Calculated properties

Ag2InAlTe4 in I-4 by r2SCAN+rVV10 -> electron effective mass in the ab plane 0.12 m_0, effective mass of electrons along the crystallographic c axis 0.13 m_0
BaAuSbTe3 in P21/m by r2SCAN+rVV10 -> shear modulus μ 19.1 GPa, modulus of elasticity 48.5 GPa, Poisson's ratio 0.27, crystal density 7.06 g/cm3, modulus of hydrostatic compression 34.2 GPa, universal anisotropy 1.2
Ag6ZnGa in P-1 by r²SCAN -> ħω_p 6.88 eV, vF,rms 9.57 ×10⁵ m/s, electrical resistivity times electron MFP 10.8 ×10⁻¹⁶ Ω m², ωp,min 5.99 eV, largest principal value of ωp 7.29 eV, ρλ along the most favorable axis 9.70 ×10⁻¹⁶ Ω m²
Mg2Ni2AgZn5 in P4/mbm by r²SCAN -> unscreened plasma energy of the conduction electrons 5.39 eV, lowest unscreened intraband plasma energy over electric-field directions 5.06 eV, first (lowest) plasmon energy 12.55 eV, plasmonic figure of merit −ε′/ε″ at 633 nm 0.68, percentage of solar radiation absorbed by an opaque slab 28 %, visible light transmission (VLT) through a 10 nm film 26 %
TlHg2PdF8 in P-1 by r²SCAN -> hole effective mass at 14° from [101] 1.6 m_0, hole effective mass at 14° from [10−1] 2.0 m_0, hole effective mass at 3° from the normal to the ac plane 11 m_0
SrCrF6 in R-3 by r2SCAN+U -> CBM effective mass 11.00 m_0
Ca3Ru2Ga9 in Immm by r²SCAN -> mean atoms-in-molecules (AIM) basin volume for Ca 13.3 Å3, mean atoms-in-molecules (AIM) basin volume for Ru 20.6 Å3, mean atoms-in-molecules (AIM) basin volume for Ga 19.1 Å3
Cs2BiBr5 in Pnma by r²SCAN -> r2SCAN gap without SOC 3.36 eV
Ba5Mg4Ag4 in I4/m by r²SCAN -> shear modulus μ 9.6 GPa, modulus of elasticity 25.6 GPa, Poisson's ratio 0.33, crystal density 4.75 g/cm3, modulus of hydrostatic compression 25.3 GPa, universal anisotropy 0.21
UFe2Ge2 in I4/mmm by r²SCAN -> electric field gradient (EFG) Vzz at iron nuclei -1.03 ×10²¹ V/m², EFG asymmetry parameter η at the Fe site 0.00, electric field gradient (EFG) Vzz at germanium nuclei 7.34 ×10²¹ V/m², EFG asymmetry parameter η at the Ge site 0.00, magnitude of CQ(Ge) 34.8 MHz, Ge NQR frequency ν_NQR (highest line) 5.79 MHz
Mg3Ga8 in C2/m by r²SCAN -> elastic stiffness constant C46 0.4 GPa
Cs2IrOCl5 in Cmcm by HSE -> magnitude of the largest O magnetic moment within atomic spheres 0.83 μ_B, magnitude of the largest Ir magnetic moment within atomic spheres 0.55 μ_B